DFT results

formula & symmetry & case & experiment & method & remark & result \\
\hline
InGeTe$_{3}$ (10$\bar{1}$3) surface & P$\bar{3}$1m, trigonal & outermost layer Te, subsurface Te, a half-occupied layer of Ge, Te, In, Te and Te & - & r²SCAN+rVV10 & - & average surface stress (f$_{xx}$ + f$_{yy}$)/2 (positive in tension) 0.2 N/m \\
Mn$_{2}$TiV$_{3}$(PO$_{4}$)$_{6}$ & R3, rhombohedral & - & - & r2SCAN & - & magnetic moment per atom 0.14 μB per atom \\
Ba$_{2}$SnTe$_{5}$ (010) surface & Pnma, orthorhombic & outermost layer a half-occupied layer of SnTe, subsurface Te & - & r²SCAN+rVV10 & - & average surface stress (f$_{xx}$ + f$_{yy}$)/2 (positive in tension) 0.6 N/m \\
zincite (ZnO) & - & defect pair of a zinc monovacancy and an aluminum-for-zinc substitution & - & HSE06 & - & E$_{b}$ for ($\mathrm{Al_{Zn}}$-$\mathrm{V_{Zn}}$)$^{•}$ formed from $\mathrm{Al_{Zn}}^{•}$ + $\mathrm{V_{Zn}}^{×}$ (positive means attraction) 0.46 eV; E$_{b}$ for ($\mathrm{Al_{Zn}}$-$\mathrm{V_{Zn}}$)$^{×}$ formed from $\mathrm{Al_{Zn}}^{•}$ + $\mathrm{V_{Zn}}$′ (positive means attraction) 0.81 eV; E$_{b}$ for ($\mathrm{Al_{Zn}}$-$\mathrm{V_{Zn}}$)′ formed from $\mathrm{Al_{Zn}}^{•}$ + $\mathrm{V_{Zn}}$′′ (positive means attraction) 1.14 eV \\
Na3Fe(CO3)(PO4) & P21/m & (010) surface, ending in half a plane of Na over O, from the bulk band edges & - & r²SCAN+U & - & CBM depth below vacuum 0.17 eV \\
RbSb2Po4 & P-1 & Po vacancy, site 2i at 0.38 0.62 0.1, in the growth that favours it most & - & r²SCAN+rVV10 with HSE06 band edges & further charges may be stable; From another starting structure this defect rearranged the whole cell, so a lower form exists, its energies are upper limits, and its levels may be wrong & energy of formation for net charge 0 with the electron chemical potential at the VBM 0.68 eV; energy of formation for net charge -2 with the electron chemical potential at the VBM 1.79 eV \\
HfZrO$_{4}$ & Cmmm, orthorhombic & chromium-for-zirconium substitution & - & r²SCAN with HSE06 band edges & - & zero-phonon line for electron capture in charge state 0 3.65 eV; reorganization energy for electron capture by the q = 0 defect 0.91 eV; mean phonon energy E$_{ph}$ for capture of an electron by the 0 charge state 77 meV; lower limit on the Huang–Rhys factor for electron capture by a center of charge 0 11.7; classical electron capture barrier ΔE$_{b}$ (initial charge 0) 2.08 eV; E$_{em}$ (radiative e⁻ capture, initial charge 0) 2.75 eV \\
MgBeSn2As4 & I-4 & Al on Be's site, in the growth that favours it most & - & r²SCAN+rVV10 with HSE06 band edges & - & defect formation energy E^f for a mid-gap Fermi level 0.05 eV \\
Zn$_{2}$SnO$_{4}$ & P4$_{1}$22, tetragonal & oxygen monovacancy, 8d site (0.01, 0.26, 0.76) & - & r²SCAN with HSE06 band edges & further charges may be stable & (+2/+1) CTL above the VBM 2.26 eV; (+2/+1) CTL below the CBM 1.00 eV; (+1/0) CTL above the VBM 2.32 eV; (+1/0) CTL below the CBM 0.94 eV \\
CsCl-type CsI (211) surface & - & outermost layer CsI, subsurface CsI, from the bulk band edges & CsI (Pm-3m): ionisation energy 6.4 eV (photoemission threshold) & HSE06 & - & valence band maximum below the vacuum level 5.80 eV \\
CoB$_{2}$S$_{4}$O$_{16}$ (10$\bar{2}$) surface & P2$_{1}$/c, monoclinic & outermost layer a half-occupied layer of O, subsurface a half-occupied layer of O and S, from the bulk band edges & - & r²SCAN+U & - & CBM depth below vacuum 5.25 eV \\
Zr5Si0.75Ga2.25 & P63/mcm & random alloy & - & r2SCAN & - & ΔE$_{f}$ -0.66 eV atom⁻¹ \\
ErCuSn & P63/mmc & (11-21) surface, ending in half a plane of CuSn over Er & - & r2SCAN & - & average tensile surface stress (τ$_{11}$ + τ$_{22}$)/2 1.3 N/m \\
EuBi$_{2}$O$_{4}$Br (001) surface & P4/mmm, tetragonal & outermost layer a half-occupied layer of Br, subsurface Bi & - & r2SCAN & - & E$_{surf}$ 0.36 J m-2 \\
Y3IrO6 & R-3 & Ir vacancy, site 3a at 0 0 0 & - & r²SCAN with HSE06 band edges & further charges may be stable & zero-phonon line for electron capture in charge state -2 2.34 eV; reorganization energy for electron capture by the q = -2 defect 0.74 eV; mean phonon energy E$_{ph}$ for capture of an electron by the -2 charge state 70 meV; lower limit on the Huang–Rhys factor for electron capture by a center of charge -2 10.6; classical electron capture barrier ΔE$_{b}$ (initial charge -2) 0.85 eV; E$_{em}$ (radiative e⁻ capture, initial charge -2) 1.59 eV \\
K$_{3}$BS$_{3}$ (10$\bar{1}$) surface & P2$_{1}$/c, monoclinic & outermost layer K, subsurface KS & - & r²SCAN+rVV10 & - & E$_{surf}$ 0.37 J m-2 \\
BaZnTe2O7 & Ama2 & neutral O vacancy, site 4b at 0.25 0.48 0.97, O-rich & - & r2SCAN & - & unrelaxed formation energy E$_{f}$ 3.45 eV; Δμ$_{tot}$ 0.0 μ_B \\
wurtzite AlN & - & defect pair of an oxygen-for-nitrogen substitution and a boron-for-aluminum substitution & - & r2SCAN & - & E$_{b}$ for ($\mathrm{B_{Al}}$-$\mathrm{O_{N}}$)$^{•}$ formed from $\mathrm{B_{Al}}^{×}$ + $\mathrm{O_{N}}^{•}$ (positive means attraction) 0.88 eV; E$_{b}$ for ($\mathrm{B_{Al}}$-$\mathrm{O_{N}}$)$^{×}$ formed from $\mathrm{B_{Al}}^{×}$ + $\mathrm{O_{N}}^{×}$ (positive means attraction) 1.46 eV; E$_{b}$ for ($\mathrm{B_{Al}}$-$\mathrm{O_{N}}$)′ formed from $\mathrm{B_{Al}}^{×}$ + $\mathrm{O_{N}}$′ (positive means attraction) 1.43 eV \\
CaMn$_{4}$Al$_{8}$ (110) surface & I4/mmm, tetragonal & outermost layer 2 Al, subsurface 2 Al and 2 Mn and, on the other side, outermost layer CaMn$_{2}$, subsurface 2 Al, 2 Al and 2 Mn & - & r2SCAN & - & mean surface energy γ 1.49 J m-2; average tensile surface stress (τ$_{11}$ + τ$_{22}$)/2 0.6 N/m \\
SrMn(SeO4)2 & R-3 & (2-1-112) surface, ending in 2 O (out of SrMn(SeO4)2) over SrMnSe2O6 (out of SrMn(SeO4)2) and SrMn(SeO4)2, from the bulk band edges & - & r²SCAN+U & - & CBM depth below vacuum 4.26 eV \\
Sm$_{2}$Ti$_{2}$O$_{5}$S$_{2}$ & I4/mmm, tetragonal & samarium monovacancy & - & r²SCAN with HSE06 band edges & further charges may be stable; 4f levels left out & (+1/-3) CTL above the VBM 0.85 eV; (+1/-3) CTL below the CBM 1.13 eV \\
YAlO$_{3}$ (100) surface & Cmcm, orthorhombic & outermost layer 2 O, subsurface Y & - & r2SCAN & - & calculated surface electronic gap 4.29 eV \\
MgZn$_{3}$S$_{4}$ & P$\bar{4}$3m, cubic & zinc monovacancy & - & r²SCAN with HSE06 band edges & further charges may be stable & emission linewidth at 300 K for electron capture by the -1 charge state 0.39 eV \\
MgRh$_{6}$Al$_{5}$ (001) surface & Immm, orthorhombic & outermost layer Rh$_{2}$Al$_{2}$, subsurface Rh$_{2}$Al$_{2}$ & - & r2SCAN & - & work function Φ 4.82 eV \\